crystal	space group	system	functional	remark	result
MoBr4* + SiH3* → MoBr3* + SiH3Br* over the Mo/Si-terminated (110) surface of the tetragonal polymorph of MoSi2	-	-	optB88-vdW//rev-vdW-DF2	this method puts whole depositions too far uphill	reaction energy with each species adsorbed separately 0.48 eV
Ga2O3 in the amorphous phase	-	O atom (bonded to 3 Ga; 3.41 Å from the defect) at interstitial H (charge +1; as a hydroxyl; nearest metals Ga at 2.3 Å, Ga at 2.4 Å, Ga at 2.4 Å, Ga at 2.5 Å and Ga at 2.9 Å)	LAK on r2SCAN geometries	such values missed their lab check; a learned potential made the glass	¹⁷O quadrupole coupling C_Q (eQV_zz/h) 5.49 MHz
aqueous conversion of [Fe(C6H4O2)(OH)(H2O)2]⁻ (distorted trigonal bipyramidal, quintet, ligand bound by 2 phenolic O) to [Fe(C6H4O2)(OH)(H2O)]⁻ (tetrahedral, quintet, ligand bound by 2 phenolic O)	-	balanced by liquid water; ligand, in any protonation state: catecholate	r2SCAN-D4/SMD//B3LYP-D4 with no outer waters	not checked against measurements	standard Gibbs free energy change at 25 °C -2.2 kJ/mol
ethyl mercaptan adsorbed on a bare TiC(100) surface	-	coverage 0.82 per nm², reacted: split into C2H5S (on C and Ti) and H (on C), 1 S-H bond opened	r2SCAN+rVV10	this method missed its lab check; other products may be lower	reactive adsorption energy from the gas (negative if exothermic) -1.66 eV
Si(111) surface with each topmost Si atom capped by a single OH	-	etch step (*Si)3Si(OH) + H2O(g) → (*Si)2Si(OH)2 + *SiH (H2O breaking the Si-Si back bond), 1.15 nm² supercell	RPBE//r2SCAN+rVV10	not checked against measurements	reactant adsorption energy (negative if bound) -0.38 eV; product energy relative to the separated reactants 0.34 eV
TiN	Fm-3m, cubic	Rh diffusion via vacancies, at a N lattice site with a paired N vacancy, rich limits bounded by the pure elements or by spontaneously forming vacancies, no competing compounds included	r²SCAN	this method missed its lab check; diffusion in real samples may be far faster	Ea for diffusion, equilibrium cv, Ti-rich 3.37 eV; Ea for diffusion, equilibrium cv, N-rich 5.59 eV
the aqueous cleavage of the Al-Sb bond of AlCl2(H2O)-SbH2 (a cluster model of AlSb) by acid hydrolysis with H3O⁺	-	3 further explicit waters, etchant at 1 mol/L, hydrolysis	LC-ωPBE-D3(BJ)/SMD//B3LYP-D4	this method missed its lab check; includes the metal's uptake of water; the metal may hold too few waters	ΔG of the reactant complex vs. separated reactants (25 °C) 23.5 kJ/mol; Gibbs energy of the transition state relative to the separated reactants (Al-Sb breaking and H transfer, 25 °C) 36.3 kJ/mol; Gibbs free energy change from the separated reactants to the product complex at 25 °C -85.2 kJ/mol
amorphous In-Ga oxide (In:Ga = 3:1)	-	O atom (bonded to 4 In at 2.09 to 2.36 Å), defect-free, quenched sample 8	r²SCAN	such values missed their lab check; a learned potential made the glass	¹⁷O quadrupole coupling C_Q (eQV_zz/h) -2.32 MHz; electric-field-gradient (EFG) asymmetry η 0.46
lead at the coincidence-lattice interface of copper (111) with the nitrogen-terminated (111) face of TiN	-	area per solute 0.66 nm², supercell with 4:3 surface cells, rotation angle 30°, in-plane strains in TiN of -2.4% and -2.4%	r²SCAN	not checked against measurements; an idealized interface, with no sites tried inside the TiN	surface segregation energy E_seg^surf relative to substitution in bulk Cu, solute on the Cu fracture surface (negative if bound) -2.37 eV
monoclinic ZrO2	-	complex formed by a substitutional Hf impurity at the Zr site and an O interstitial, charge -1, spin 1/2, about C1 symmetry, nucleus: Zr with 8 O at 2.07 to 2.33 Å, 2.11 Å from the atom with the most spin	PBEsol on HSE06 geometries	this charge is never the stable one; the isotropic part lacks core polarization	Zr-91 spin-dipolar hyperfine constant A_dip (A∥ = A_iso + 2A_dip) 0.30 MHz
[Ru(C3H4N2)2(H2O)4]2+ cation in aqueous media	-	octahedral, singlet, ligand bound by 2 ring N, protonated at ring N ×2; ligand, in any protonation state: pyrazole	ωB97M-V/SMD//B3LYP-D4 with no outer waters	-	Ru-N(ring) bond order (Wiberg) 0.47; minimum Ru–water Wiberg bond order 0.23; Ru–H₂O Wiberg bond order (highest value) 0.30
gaseous BMe2(SiMe3)	-	name: dimethyl(trimethylsilyl)borane	r2SCAN-D4//ωB97X-D3(BJ)	not checked against measurements	vertical IP 8.47 eV; adiabatic ionisation potential (AIP) 7.60 eV
β-Si3N4(0001) with a mixed termination of 6.0 NH2 nm⁻² and 6.0 NH nm⁻²	-	etch step (*N)SnF3 + HCl(g) → *NH + SnClF3(g) (HCl breaking the last Sn-N back bond; once the site has reacted with 2 HF; Sn in place of the reacting Si atom; the site also has a dative bond to *NH; the site also has a dative bond to *NH2), 1.50 nm² supercell	transition-state theory on rev-vdW-DF2//r2SCAN+rVV10	r2SCAN+rVV10 missed its lab check on barriers; a higher saddle may lie on the way; the products lie above the transition state; the saddle covers only a later part of the step	log₁₀[r(1 Torr, 250 °C)/s⁻¹] for reaction from the gas phase (r per free site) -1.1; log₁₀[r(1 Torr, 600 °C)/s⁻¹] for reaction from the gas phase (r per free site) 0.1
single Sb atom adsorbed at the B step edge (triangular microfacet) of Au(111)	-	-	transition-state theory on PBEsol with r2SCAN+rVV10's prefactor	the same calculation in r2SCAN+rVV10 missed its lab check on barriers	rate constant k(25 °C) per path for terrace hops 1.2e+10 s⁻¹; rate constant k(100 °C) per path for terrace hops 3.5e+10 s⁻¹; rate constant k(250 °C) per path for terrace hops 1.2e+11 s⁻¹
extra Sr atom in porous organosilicate dielectric (SiCOH) with 2 CH3 : 3 Si	-	Fermi energy at midgap	r²SCAN	not checked against measurements; the glass is a bond-switching model	most stable charge state 2 e
elementary step CH3OH* → CH2OH* + H* on O-covered Rh(111) with 11.9 preadsorbed O atoms per nm²	-	1.01 nm² surface supercell	RPBE//rev-vdW-DF2	the layer rearranges into a higher form than its reference, and a lower one may exist; the barrier may be too high, as the path starts above the reactants' lowest state	reverse activation barrier from the separately adsorbed products 0.28 eV